Computed values

[SG4] NaScTiPbO6 (R3) (remark: doubtful: it includes the strain energy of another functional's geometry): mixing energy relative to NaScPb2O6 and NaScTi2O6 in the R3 structure = 7.831 meV per atom